Compound & Symmetry & System & Theory & Calculated band gap [eV] & experiment \\
\hline
rhombohedral CdSnO3 & - & uniaxial strain ε = +0.75% along [11-20] & DD-r²SCANH & 3.72 & unstrained CdSnO3 (ilmenite, R-3): band gap 3.07 eV \\
Ca2GeSiN4 & I-4 & - & DFT (PBEsol) & 3.66 & - \\